Simulation summary

DFT (r2SCAN) predicts that V_O near the interfaces of SiO2 on the two polar faces of 4H-SiC (depth 2.6 Å in a-SiO2 from interface 1, on Si-face 4H-SiC (0001)) (remark: one site in one model; a metastable level in HSE06; the carrier is trapped on other atoms nearby; the same calculation in HSE06 missed its lab check) has an ε(+2/+1) − E_VBM, 4H-SiC of 0.61 eV.
B3LYP-D4/C-PCM predicts that the aqueous-phase hydrolysis of the Zr-O linkage by H3O⁺ in the ZrF3-OZr(OH)3 cluster representing ZrO2 (3 more waters included explicitly, 1 mol dm⁻³ etchant, proceeds by hydrolysis) (remark: this method missed its lab check; the metal has fewer neighbors than in many solids, so may react far more easily than its film; the metal may hold too few waters; ωB97M-V's barriers on metals are below measured ones; forms with a further bridge, which can be much lower, were left out) has a Gibbs free energy increase at 25 °C between the two points that define the ωB97M-V barrier of 54.2 kJ/mol.
harmonic transition-state theory on rev-vdW-DF2 gives the Cu(111) surface reaction H* + ZnI* → HI* + Zn* (remark: this method missed its lab check on barriers; an adsorbate has partly split; only an estimate, as no saddle converged) a log10 of the forward rate coefficient in s⁻¹ per surface site at 200 °C, for unit coverages of the reactants of -2.2, a log10 of the forward rate coefficient in s⁻¹ per surface site at 300 °C, for unit coverages of the reactants of 0.7 and a log10 of the forward rate coefficient in s⁻¹ per surface site at 400 °C, for unit coverages of the reactants of 2.8.
HSE06-D3(BJ)//r2SCAN+rVV10 predicts that the etch step (*GeCl)(*Si)2SiCl + H(g) → Si-H-Si, with the radical bridging the two atoms whose bond has parted (H• breaking the Si-Si back bond) on 2×1-reconstructed Si0.5Ge0.5(100) surface, one Cl per dimer atom (initial-state d(Si–Cl) = 2.05 Å, d(Si–Si) = 2.35, 2.36 Å, d(Si–Ge) = 2.47 Å, 1.22 nm² surface cell) (remark: not checked against measurements; its electronic state is in doubt; one random arrangement of the alloy) has an E(product) − E(separated reactants) of -0.47 eV.
HSE06 on r2SCAN geometries gives an O atom (bonded to 2 Ga and 1 Zn; 3.38 Å from the defect) at interstitial H (charge -1; as a hydroxyl; nearest metals Ga at 2.3 Å, Zn at 2.5 Å, Zn at 3.0 Å, In at 3.2 Å and Zn at 3.4 Å) in amorphous In-Ga-Zn oxide (In:Ga:Zn = 1:3:2) (remark: such values missed their lab check; a learned potential made the glass; metals trap two of the electrons, and in HSE06 such forms are almost never as stable as charge +1; the sign means little, as η is near 1) a NQCC C_Q for ¹⁷O of 4.86 MHz.
r2SCAN + harmonic transition-state theory gives a single C atom inserted into amorphous W2C (averaged over structural models, excluding tunneling) (remark: not checked against measurements; an unconverged hop may be higher; mostly host atoms move at a saddle, so the prefactor is poor; exchange with the host's own atoms wasn't searched, and may be easier; for H in metallic glasses such barriers are mostly above the measured ones; a learned potential made the glass; may be off by several orders of magnitude) a log10 of the diffusion coefficient in m²/s at 25 °C of -49.2, a log10 of the diffusion coefficient in m²/s at 100 °C of -40.6 and a log10 of the diffusion coefficient in m²/s at 400 °C of -25.4.
hybrid DFT (HSE06) gives a nearest-neighbor H_i–W_Hf pair in baddeleyite-type HfO2 (spin magnetic moments of 1 and 0 μB in charge states -2 and -3, respectively) a ΔQ (-2/-3) of 2.45 amu^½ Å and a maximum atomic displacement between charge states -2 and -3 of 0.22 Å.
rev-vdW-DF2 gives the reaction SiH2I2* → SiHI2* + H* on Si-terminated MnP-type RhSi(011) (axes b < a < c) precovered with 4.4 PF3 per nm² (1.58 nm² cell) (remark: not checked against measurements) a reaction energy for separately adsorbed reactants and products of -0.16 eV.